Computed values

compound & space group & method & isolated-layer ionization energy IE (work function if metallic) [eV] & vacuum level difference across the freestanding monolayer [eV] & calculated band gap shift of the free-standing single layer relative to the bulk [eV] & net magnetic moment per unit area of a freestanding monolayer [μB per nm²] \\
\hline
rhombohedral LaGeBr & R$\bar{3}$m & r²SCAN+rVV10 & 4.12 & 0.00 & 0.00 & 0 \\